Crystal; System; Method; Remark; Result
polar orthorhombic (Pca21) HfO2 with Sc on 6.25% of the cation sites and compensating vacancies on 1.56% of the O sites; (111) film at -3% biaxial strain, one quasi-random Hf30Sc2O63 cell, uniform polarization reversal with the polar and spacer layers swapping roles; PBEsol; not checked against measurements; "switching barrier E_b 49.5 meV per formula unit; energy of the switched state referenced to the as-built state, dopants staying on the same sites 18.8 meV per formula unit; ½ΔP on switching, c-axis component 56.8 μC cm⁻²"
wurtzite Al₀.₇₅Sc₀.₂₅N co-doped with Zn (8.33% of cation sites) and Ti (8.33% of cation sites); zero stress, single Al₂₈Sc₁₂Ti₄Zn₄N₄₈ SQS, lowest-energy unconstrained switching path found, 48 f.u. reversed; PBEsol; not checked against measurements; switching barrier E_b 60.0 meV per formula unit
polar o-ZrO₂ with 6.25% of the cations replaced by La and 1.56% of the O sites left vacant as compensation; (001)-oriented film at 0% epitaxial strain, biaxial, one Zr₃₀La₂O₆₃ special quasirandom structure, uniform switching through the Pbcm phase, oxygen ions passing through the cation planes; r2SCAN; not checked against measurements; "switching barrier E_b 137.7 meV per formula unit; energy of the switched state referenced to the as-built state, dopants staying on the same sites 5.4 meV per formula unit; ½ΔP on switching, c-axis component 67.0 μC cm⁻²"
polar orthorhombic (Pca21) Hf0.5Zr0.5O2 with Ce on 12.5% of the cation sites; (111) film at -2% biaxial strain, one quasi-random Hf14Zr14Ce4O64 cell, uniform polarization reversal with oxygen crossing the cation planes, through Pbcm; r2SCAN+rVV10; not checked against measurements; "switching barrier E_b 133.6 meV per formula unit; energy of the switched state referenced to the as-built state, dopants staying on the same sites 8.1 meV per formula unit; ½ΔP on switching, c-axis component 69.3 μC cm⁻²; spontaneous polarization P_s perpendicular to the film plane 41.3 μC cm⁻²"
polar orthorhombic (Pca21) Hf0.5Zr0.5O2 with uncompensated vacancies on 3.12% of the O sites; (111) film at 0% biaxial strain, one quasi-random Hf16Zr16O62 cell, uniform polarization reversal with oxygen crossing the cation planes, through Pbcm; HSE06 on r2SCAN+rVV10 geometries; not checked against measurements; switching barrier E_b 167.5 meV per formula unit
Lu-doped wurtzite GaN with Lu on 33.3% of cation sites; (0001) film, ε_xx = ε_yy = -3%, single SQS cell (Ga₃₂Lu₁₆N₄₈), lowest unconstrained switching pathway found, 48 f.u. switched; HSE06 on r2SCAN+rVV10 geometries; not checked against measurements; switching barrier E_b 60.7 meV per formula unit
polar o-HfO₂ with 12.5% of the cations replaced by Sc and 3.12% of the O sites left vacant as compensation; (111) film, ε_xx = ε_yy = +2%, single SQS cell (Hf₂₈Sc₄O₆₂), lowest unconstrained switching pathway found, 32 f.u. switched; HSE06 on r2SCAN+rVV10 geometries; "not checked against measurements; the path passes a structure below both polar states"; switching barrier E_b 7.3 meV per formula unit
wurtzite GaN co-doped with Li (2.08% of cation sites) and Ti (4.17% of cation sites); unstressed, one Ga₄₅Ti₂LiN₄₈ SQS, uniform polarity inversion across the flat-layer hexagonal state; HSE06 on r2SCAN+rVV10 geometries; not checked against measurements; switching barrier E_b 420.8 meV per formula unit